First-principles data

At the GFN1-xTB (tight binding) level, tetragonal Ga5P4As (I-4, tetragonal) shows a bulk elastic modulus of 67 GPa.
At the DFT-PBEsol level, cubic InC (Fm-3m, cubic) shows a bulk elastic modulus of 144 GPa.
At the MACE-MPA-0 (machine-learned potential) level, Sn3Si4Ge7 (R3m) (R3m order with 29% unlike pairs) shows a bulk elastic modulus of 64 GPa.
According to GFN1-xTB (tight binding), monoclinic Ni3IrSi4 (Pm, monoclinic) (remark: doubtful: it relaxed to a cell whose proportions differ from the given one's by over 8%) has a bulk elastic modulus of 111 GPa.
At the MACE-MPA-0 (machine-learned potential) level, orthorhombic SnZrO4 (Cmmm, orthorhombic) shows a bulk elastic modulus of 183 GPa.
At the PET-OMAD-S (machine-learned potential) level, CsBi2 (Fd-3m) shows a bulk elastic modulus of 30 GPa.
According to MACE-MPA-0 (machine-learned potential), cubic TcW3 (Pm-3n, cubic) has a bulk elastic modulus of 354 GPa.
According to MACE-MPA-0 (machine-learned potential), monoclinic BiInAg9Au (Pm, monoclinic) has a bulk elastic modulus of 70 GPa.
At the DFT-PBEsol level, tetragonal MnCsSb (P4/nmm, tetragonal) shows a bulk elastic modulus of 17 GPa.
According to MACE-MPA-0 (machine-learned potential), cubic Mo6SiAs (Pm-3, cubic) has a bulk elastic modulus of 274 GPa.
According to Stillinger-Weber (force field), orthorhombic Cd4SSe2Te (Pmm2, orthorhombic) has a bulk elastic modulus of 51 GPa.
At the DFT (LDA) level, YGaN2 (P4/mmm) (at 3 GPa) shows a bulk elastic modulus of 192 GPa.
At the DFT (r2SCAN) level, SrMgSi (P4/nmm) shows a bulk elastic modulus of 46 GPa.
According to PW91, rhombohedral magnesium tin nitride (R3m, rhombohedral) has a bulk elastic modulus of 108 GPa.
According to PET-OMat-S (machine-learned potential), trigonal In2AsSb (P3m1, trigonal) (using the In2PSb cell parameters) has a bulk elastic modulus of 52 GPa.
At the PET-OMat-S (machine-learned potential) level, tetragonal Al5P4Bi (I-4, tetragonal) shows a bulk elastic modulus of 70 GPa.
According to DFT-PBEsol, orthorhombic Sn2HfGeO8 (Pmmm, orthorhombic) has a bulk elastic modulus of 205 GPa.
At the MACE-MPA-0+D3(BJ) (machine-learned potential) level, trigonal ZrHf2SSe5 (P3m1, trigonal) shows a bulk elastic modulus of 32 GPa.
At the RPBE level, cubic nickel disilicide (Fm-3m, cubic) shows a bulk elastic modulus of 138 GPa.
At the AM05 level, B2 MoW (CsCl-type input structure) shows a bulk elastic modulus of 305 GPa.
According to PET-OMat-S (machine-learned potential), monoclinic W2LiNaO4 (C2/m, monoclinic) has a bulk elastic modulus of 101 GPa.
According to PET-OMat-S (machine-learned potential), monoclinic WGeSi (Cm, monoclinic) has a bulk elastic modulus of 186 GPa.
According to PET-OMAD-S (machine-learned potential), Ta4BC (P4/nbm) has a bulk elastic modulus of 257 GPa.
According to SevenNet-0 (machine-learned potential), trigonal GaAgCaSb2 (P3m1, trigonal) has a bulk elastic modulus of 36 GPa.